DFT results

KH2N (010) surface (P21212, no. 18), film thickness 10.5 Å by PBEsol => distance between the film's outermost nuclei 9.928 Å, shortest distance between two atoms 1.033 Å
KBH4 (001) surface (P42/nmc, no. 137), film thickness 13.0 Å by HSE06 => distance between the film's outermost nuclei 11.37 Å, shortest distance between two atoms 1.224 Å
SrHN (110) surface (I4mm, no. 107), film thickness 10.6 Å by HSE06 => distance between the film's outermost nuclei 9.862 Å, shortest distance between two atoms 1.029 Å
KNaPH (11-20) surface (P3m1, no. 156), film thickness 9.9 Å by HSE06 => distance between the film's outermost nuclei 7.724 Å, shortest distance between two atoms 1.437 Å
K2CuCoH6 (P-3m1), (11-20) surface, 8.3 Å film by HSE06 => distance between the film's outermost nuclei 7.618 Å, shortest distance between two atoms 1.548 Å
CaHOF (Pmn21), (100) surface, 10.6 Å film by HSE06 => distance between the film's outermost nuclei 9.344 Å, shortest distance between two atoms 0.964 Å
LuHOSe (010) surface (P21/m, no. 11), film thickness 5.8 Å by HSE06 => distance between the film's outermost nuclei 5.256 Å, shortest distance between two atoms 0.963 Å
RbAlSbH (11-20) surface (R3m, no. 160), film thickness 4.4 Å by HSE06 => distance between the film's outermost nuclei 2.979 Å, shortest distance between two atoms 1.629 Å